Calculated properties

When ZrW2MoS8 (Cm, #8) is calculated with r²SCAN+D3(BJ), the lattice constant a is 6.531 Å, the lattice constant b is 24.55 Å and the lattice constant c is 3.249 Å. We ran r²SCAN on a substitutional Ti impurity at the Sc site (TiSc) in Ba3Sc2ZrO9 (P-3m1, #164) (substituted fraction x = 1/4) and found that its lattice constant a is 5.874 Å, its lattice constant c is 7.223 Å, its mean distance from the doped site to its 6 nearest neighbours is 1.984 Å and its change in volume per atom is -2.150 %. We ran r²SCAN on RuRh2 (I4/mmm, #139) and found that its lattice constant a is 2.681 Å, its lattice constant c is 11.39 Å, its density is 12.45 g/cm³, its mean distance to the nearest neighbour is 2.652 Å and its shortest distance between two atoms is 2.652 Å. When a substitutional Ge impurity at the Al site (GeAl) (next to 4 P) in Ga3Al2P3Sb2 (R3m, #160) (Ge doping level: 12.5%) is calculated with r²SCAN, the lattice constant a is 4.073 Å, the lattice constant c is 49.67 Å, the mean distance from the doped site to its 4 nearest neighbours is 2.476 Å and the change in volume per atom is 0.463 %. When Al4Zr2C5 (R-3m) is calculated with r²SCAN, the lattice constant a is 3.341 Å and the lattice constant c is 41.00 Å. When a substitutional vanadium impurity at the Zn site in sphalerite ZnTe (substituted fraction x = 1/16) is calculated with r²SCAN, the lattice constant a is 6.128 Å, the mean distance from the doped site to its 4 nearest neighbours is 2.711 Å and the change in volume per atom is 0.682 %. We ran r²SCAN+D3(BJ) on Hf3S5Te (P31m, #157) and found that its lattice constant a is 6.379 Å and its lattice constant c is 6.232 Å. When a substitutional Cl impurity at the Se site (ClSe) (3-fold site) in Sb6Se4Te5 (C2/m, #12) (substituted fraction x = 1/12) is calculated with rVV10, the lattice constant a is 20.19 Å, the lattice constant b is 4.326 Å, the lattice constant c is 14.05 Å, the mean distance from the doped site to its 3 nearest neighbours is 3.048 Å and the change in volume per atom is 0.919 %. We ran r²SCAN on TaCu3Zn2 (P4/mmm, #123) and found that its lattice constant a is 2.823 Å and its lattice constant c is 9.949 Å. When a substitutional Se impurity at the O site (SeO) (site 4 of 4) in CaGe2O5 (Pbam, #55) (substituted fraction x = 1/20) is calculated with HSE, the lattice constant a is 7.496 Å, the lattice constant b is 8.441 Å, the lattice constant c is 5.829 Å, the mean distance from the doped site to its 2 nearest neighbours is 2.298 Å and the change in volume per atom is 6.144 %. When Ge substituting for Si in Ta5AlSi2 (I4/mcm) (25% Ge) is calculated with r²SCAN, the lattice constant a is 6.618 Å, the lattice constant c is 11.92 Å, the mean distance from the doped site to its 9 nearest neighbours is 2.628 Å and the change in volume per atom is 0.759 %. We ran HSE on FrZnI3 (Cmc21, #36) and found that its lattice constant a is 8.535 Å, its lattice constant b is 16.47 Å, its lattice constant c is 7.088 Å, its density is 4.461 g/cm³, its mean distance to the nearest neighbour is 2.892 Å and its shortest distance between two atoms is 2.588 Å. We ran r²SCAN on a substitutional Al impurity at the Ga site (AlGa) in Y2IrGa3 (P63/mmc, #194) (substituted fraction x = 1/18) and found that its lattice constant a is 5.478 Å, its lattice constant c is 8.592 Å, its mean distance from the doped site to its 12 nearest neighbours is 2.934 Å and its change in volume per atom is 0.111 %. When a sheet of PbZnSeTe is calculated with r²SCAN, the lattice constant a is 4.266 Å and the height between the outermost atoms is 4.987 Å. When a substitutional P impurity at the Sb site (PSb) (next to 4 In) in In3Ga3As4Sb2 (Pmm2, #25) (substituted fraction x = 1/4) is calculated with r²SCAN, the lattice constant a is 4.228 Å, the lattice constant b is 4.229 Å, the lattice constant c is 18.01 Å, the mean distance from the doped site to its 4 nearest neighbours is 2.560 Å and the change in volume per atom is -2.813 %. We ran r²SCAN on Sn substituting for In (next to 2 As and 2 Te) in AgIn3As2Te2 (P-4m2) (1 in 12) and found that its lattice constant a is 4.462 Å, its lattice constant c is 12.65 Å, its mean distance from the doped site to its 4 nearest neighbours is 2.767 Å and its change in volume per atom is 0.808 %. We ran r²SCAN on KInS (Cmcm) and found that its lattice constant a is 3.948 Å, its lattice constant b is 14.87 Å, its lattice constant c is 6.125 Å, its density is 3.436 g/cm³, its mean distance to the nearest neighbour is 2.770 Å and its shortest distance between two atoms is 2.603 Å. We ran r²SCAN on VTa3NbC5 (R3m) and found that its lattice constant a is 3.127 Å and its lattice constant c is 38.01 Å. When a substitutional Pb impurity at the Al site (PbAl) in Mo3Co3Al2 (R32, #155) (substituted fraction x = 1/8) is calculated with r²SCAN, the lattice constant a is 7.004 Å, the lattice constant c is 7.633 Å, the mean distance from the doped site to its 13 nearest neighbours is 2.854 Å and the change in volume per atom is 2.105 %. When Ru5Si3 (P63/mcm, #193) is calculated with r²SCAN, the lattice constant a is 6.847 Å and the lattice constant c is 5.186 Å. When MgCu9Sn2 (R-3m, #166) is calculated with r²SCAN (remark: doubtful: the k-mesh, or the interpolation on it, may be too coarse), the lattice constant a is 4.979 Å and the lattice constant c is 23.92 Å. We ran r²SCAN on a substitutional Cd impurity at the Ag site (CdAg) (next to 8 Ag and 4 Cu) in Ag5Cu4 (P31m, #157) (Cd doping level: 6.67%) and found that its lattice constant a is 4.843 Å, its lattice constant c is 6.634 Å, its mean distance from the doped site to its 12 nearest neighbours is 2.813 Å and its change in volume per atom is 0.604 %. When a substitutional Sn impurity at the B site (SnB) in wurtzite BP (P63mc, #186) (Sn doping level: 2.78%) is calculated with r²SCAN, the lattice constant a is 3.221 Å, the lattice constant c is 5.330 Å, the mean distance from the doped site to its 4 nearest neighbours is 2.334 Å and the change in volume per atom is 2.576 %. When Hf2Ir2CoNiAl2 (P-4m2) is calculated with GGA-PBEsol, the lattice constant a is 4.348 Å, the lattice constant c is 6.168 Å, the density is 13.00 g/cm³, the mean distance to the nearest neighbour is 2.664 Å and the mean distance from Al to its 8 nearest neighbours is 2.665 Å.